Q: What does B3LYP-D4/C-PCM with 12 explicit outer waters give for [MoO(C6H4O2)(OH)(H2O)2]⁰(aq) (octahedral, doublet, ligand bound by 2 phenolic O; ligand, in any protonation state: catecholate)?
A: The mean Mo–O bond length to the ligand's phenol group is 1.998 Å, the ⟨r(Mo–O_oxo)⟩ is 1.689 Å, the average Mo–OH bond length is 1.966 Å, the mean bond length ⟨Mo–Ow⟩ is 2.302 Å, the H-bond count with outer waters (solute as donor) is 5 and the hydrogen-bond number NHB (donor: outer waters, acceptor: solute) is 4.

Task: estimate the PBEsol on HSE06 geometries result for Y on La's site in hexagonal La2O3 (P-3m1) (charge +1, spin 1/2, about C1 symmetry, nucleus: La with 7 O at 2.32 to 2.78 Å, 2.78 Å from the atom with the most spin).
Answer: N↑ − N↓ in the atom's Voronoi cell -0.004 electrons

Q: What does r2SCAN+rVV10//rev-vdW-DF2 give for the reaction 2 Ni(CH2CHCH2)Cp(g) + 7 Al(C2H5)3(g) → Ni2Al3(s) + 2 Al(CH2CHCH2)(C2H5)2(g) + 2 AlCp(g) + 17 C2H4(g) + 17/2 H2(g) (remark: this method missed its lab check, putting depositions too far uphill)?
A: The electronic contribution to the reaction energy is 14.41 eV, the ΔG at 200 °C with each gas at 1 bar is -0.44 eV, the ΔG at 300 °C with each gas at 1 bar is -3.04 eV and the ΔG at 400 °C with each gas at 1 bar is -5.61 eV.

Task: estimate the HSE06 on r2SCAN geometries result for an O atom (bonded to 2 In and 2 Ga; 2.39 Å from the defect) at an O vacancy holding one H (charge -1; as H on metal; the missing O was bonded to 3 In and 1 Ga; nearest metals In at 1.9 Å, Ga at 2.1 Å, In at 2.1 Å, In at 2.6 Å and In at 3.3 Å) in amorphous In-Ga-O with In:Ga = 2:1 (remark: such values missed their lab check; a learned potential made the glass; the structure isn't a minimum in HSE06; it may ionize in a larger cell; metals trap two of the electrons, and in HSE06 such forms are almost never as stable as charge +1).
Answer: ¹⁷O quadrupole coupling C_Q (eQV_zz/h) 1.92 MHz

Task: estimate the hybrid DFT (HSE06) result for N on O's site near the interface of amorphous Al2O3 on amorphous InGaZnO4 (1.4 Å into the amorphous Al2O3 from interface 2, at a site bonded to 3 Al) (remark: one site in one model; this method missed its lab check).
Answer: isotropic part of the 14N hyperfine tensor at the atom with the largest spin, charge state 0 19.4 MHz

Task: estimate the DFT (r2SCAN) result for Sc on Al's site next to interstitial N in wurtzite AlN (P63mc) (in its lowest form at each charge) (remark: not checked against measurements).
Answer: algebraically smallest eigenvalue of Pij, the elastic dipole tensor, in the -1 charge state with EF at the valence-band edge (positive if the crystal expands) 6.9 eV, intermediate principal value of the force dipole tensor (elastic dipole, positive for dilation of the crystal) in the -1 charge state, EF at the valence band top 30.9 eV and maximum principal elastic dipole, charge -1, EF − E_VBM = 0 (positive for expansion) 31.2 eV

Task: estimate the r2SCAN+rVV10 result for the band of the rock of CH3 bonded to Al and Mo (the lower in wavenumber of 2 such; one mode per cell) at the reacting site after the step AlHMe2 → AlMe2* + H* on adsorbate-free Mo(110) (supercell cross-section 1.1 nm²) (remark: such values missed their lab check in r2SCAN+rVV10; the product may have lower forms).
Answer: harmonic vibrational frequency 556 1/cm and harmonic wavenumber with deuterium substituted for hydrogen 415 1/cm

Task: estimate the r2SCAN-D4/SMD//B3LYP-D4 result for the reaction of HF and H3O⁺ in water with Si(SiH3)(OH)2-H that breaks its Si-H bond (a cluster representing silicon) (3 extra explicit H2O, [preassociated etchant] = 1 M, associative alternative to the lowest-energy path found) (remark: this method missed its lab check).
Answer: ΔG‡ at 25 °C (maximum rise in G from the reactants or any prior minimum) 55.3 kJ/mol

Task: estimate the hybrid DFT (HSE06) result for a near-interface H_i at the GaAs(001)/pseudomorphic In0.5Ga0.5P interface (site 4.2 Å into the GaAs layer from interface 1, +1 charge state bonded to 1 As + 1 Ga, -1 charge state bonded to 1 Ga) (remark: one site in one model; a metastable level; its depth differs with its charge; this method missed its lab check).
Answer: ε(0/-1) − E_VBM, GaAs 0.41 eV, E_CBM(GaAs) − ε(0/-1) 0.84 eV, ε(0/-1) − E_VBM, In0.5Ga0.5P 0.76 eV and E_CBM(In0.5Ga0.5P) − ε(0/-1) 1.00 eV

Q: What does HSE06 ΔSCF on r2SCAN+rVV10 geometries give for a C atom (in C2H5; bonded to 2 H and C, and to Ga of the surface) of reacted ZnEt2 (split into C2H5Zn (on Ga and O) and C2H5 (on Ga)) on clean β-Ga2O3(010) slab (θ = 0.73 nm⁻²) (remark: not checked against measurements; the surface is metastable, as it has a lower form; other products may be lower)?
A: The ΔBE(C 1s) relative to C bonded to 2 H, C and Zn in gaseous ZnEt2 is 0.02 eV.

Q: What does r2SCAN+rVV10 give for a gain peak (mostly the rock of CH3 bonded to N) in the infrared difference spectrum (after less before, reacting groups only, field normal to the surface, 20 cm-1 line width) of the step Si-H* + Hf(NEtMe)4 → Si-Hf(NEtMe)3* + HNEtMe on Si0.5Ge0.5(100)-(2×1), with one H on each dimer atom (1.2 nm² cell) (remark: not checked against measurements; one random arrangement of the alloy; the product may have lower forms)?
A: The increase in infrared intensity per cell (equivalent single line of the same height) is 9.8 km/mol.

Task: estimate the DFT (r2SCAN) result for SrF2 (Fm-3m, No. 225) (fluorite, sheared on the (001) plane in the [110] direction, all other stresses relaxed to zero) (remark: not checked against measurements; in r2SCAN an instability sets in before the peak).
Answer: critical engineering shear strain at the stress peak 28 %

Q: What does PBEsol on HSE06 geometries give for the Mg-Si pair (Mg_C–Si_C) in C (Fd-3m, No. 227) (charge -1, spin 1/2, about Cs symmetry, nucleus: C with 4 C at 1.51 to 1.55 Å, 4.41 Å from the atom with the most spin, mean of 2 alike)?
A: The isotropic ¹³C hyperfine coupling constant is 13.8 MHz, the ¹³C anisotropic hyperfine parameter b (A∥ = a + 2b) is 0.98 MHz and the N↑ − N↓ in the atom's Voronoi cell is 0.012 electrons.

Task: estimate the PBE0-D3(BJ)/SMD//B3LYP-D4 result for cleavage of the B–N bond between B(NH2)2 and NHB(NH2)2 by OH⁻ (aq), cluster model of BN (explicit solvation by 3 further H2O, 1 mol dm⁻³ etchant, by an associative mechanism) (remark: this method missed its lab check).
Answer: ΔG‡ at 25 °C (maximum rise in G from the reactants or any prior minimum) 99.0 kJ/mol and log10 k (Eyring, per bond, k in s⁻¹, 25 °C, 1 M etchant) -4.6

Task: estimate the hybrid DFT (HSE06) result for the Se-vacancy pair (Se_As–V_As) in ZB GaAs (net spin moment: 0 μB for charge +2, 1 μB for charge +1) (remark: one charge is never the lowest (negative U); the pair isn't bound at some charges).
Answer: offset ΔQ of the potential energy curve minima for charge states +2 and +1 8.01 amu^½ Å and ΔR_max between charge states +2 and +1 0.66 Å

Task: estimate the harmonic transition-state theory on r2SCAN+rVV10//rev-vdW-DF2 result for H abstraction from adsorbed AlH2Cp, giving adsorbed AlHCp and adsorbed H, on Al/Rh-terminated RhAl(110) (remark: the same calculation in rev-vdW-DF2 missed its lab check on barriers; an adsorbate's ring lies on the surface, and has nearly left its metal).
Answer: log10 of the forward rate coefficient in s⁻¹ at 200 °C 12.8, log10 of the forward rate coefficient in s⁻¹ at 300 °C 12.8, log10 of the forward rate coefficient in s⁻¹ at 400 °C 12.9 and log10 kb (s⁻¹ per site, unit coverages) at 300 °C 12.7

Q: What does HSE06 ΔSCF give for an N atom (bonded to 3 Si at 1.69 to 1.83 Å; 2.6 Å from the defect's centre; 5.1 Å into the amorphous Si3N4 from the interface at the Ga face (0001) of GaN) at an N dangling bond (backed by two Si) (charge 0; spin moment 1 μB; 3.3 Å into the amorphous Si3N4 from the interface at the Ga face (0001) of GaN) in a stack of Si3N4 on the polar faces of GaN (remark: atoms' shifts narrowly missed their lab check; one small model of the interface; the mean of any spin-split line; includes this model's interface dipole)?
A: The N 1s core-level shift relative to the mean binding energy inside defect-free GaN is 0.07 eV.

Task: estimate the harmonic transition-state theory on optB88-vdW//rev-vdW-DF2 result for the reaction Ni(iPr-dad)2* → Ni(iPr-dad)* + iPr-dad* on Ni/Si-terminated NiSi(111) precovered with 2.6 H per nm² (1.54 nm² cell, iPr-dad: 1,4-diisopropyl-1,4-diazabutadiene) (remark: the same calculation in rev-vdW-DF2 missed its lab check on clean surfaces' barriers; the layer rearranges into a higher form than its reference, and a lower one may exist; DFT didn't follow the whole path; the saddle is mainly another motion than the bond's breaking; may be too fast, as any rise to the separated fragments isn't counted).
Answer: log10 of the forward rate coefficient in s⁻¹ at 200 °C 1.4, log10 of the forward rate coefficient in s⁻¹ at 300 °C 3.3 and log10 of the forward rate coefficient in s⁻¹ at 400 °C 4.6

Q: What does hybrid DFT (HSE06) give for V_O defect in amorphous In-Nb oxide, In/Nb = 5/1 (mean value over the sites) (remark: a learned potential made the glass; not checked against measurements)?
A: The smallest single-jump barrier for the vacancy to move, charge +2 is 0.55 eV.

Task: estimate the ωB97M-V/SMD//B3LYP-D4 result for the aqueous cleavage of the Ge-N bond of GeF3-NHGe(OH)3 (a cluster model of the oxidised surface of a nitride of Ge) by HF with H3O⁺ (3 further explicit waters, etchant at 1 mol/L, its parts already together, associative path) (remark: this method missed its lab check; rough, as its top isn't a saddle).
Answer: ΔG‡ at 25 °C (maximum rise in G from the reactants or any prior minimum) 50.9 kJ/mol and log10 of the pseudo-first-order Eyring rate constant per bond in s⁻¹ at 25 °C and 1 mol/L preassociated etchant 3.9

Task: estimate the DFT (PBEsol) result for Zr at the (11-24)[1-100] symmetric tilt grain boundary in hcp Ru (one solute atom per 0.65 nm²) (remark: only its sign in r2SCAN was checked against measurements).
Answer: Rice-Wang change in work of separation per solute atom, solute at its most stable site on either fracture surface (negative if embrittling) -0.94 eV

Q: What does optB88-vdW//rev-vdW-DF2 give for NH3 adsorbed on the (211) face of iridium with an existing adlayer of 1.6 acac/nm² (1.82 nm² cell, acac: acetylacetonate) (remark: the same calculation in rev-vdW-DF2 missed its lab check on clean surfaces; the layer rearranges into a lower form than its reference; the search may have missed a lower arrangement of the layer; the clean surface's cell may differ in width)?
A: The change in adsorption energy relative to the clean surface (positive = weaker binding) is -0.02 eV.

Q: What does hybrid DFT (HSE06) give for Re on the Sn site in rutile SnO2 (P42/mnm, No. 136) (charge +2, spin 1/2, about D2h symmetry, nucleus: O with 3 Sn at 2.05 to 2.10 Å, 3.78 Å from the atom with the most spin, mean of 4 alike)?
A: The p-orbital spin population in the atom's PAW sphere is 0.009 electrons.

Task: estimate the PBE0-D3(BJ)/SMD//B3LYP-D4 result for the aqueous cleavage of the Si-O bond of Si(OH)2-O in the ring Si(OH)2O(SiH2O)4 (a cluster model of SiO2) by HF2⁻ (explicit solvation by 3 further H2O, 1 mol dm⁻³ etchant, by an associative mechanism) (remark: this method missed its lab check).
Answer: G_rel of the intermediate (adduct, 25 °C, separated reactants as reference) 22.7 kJ/mol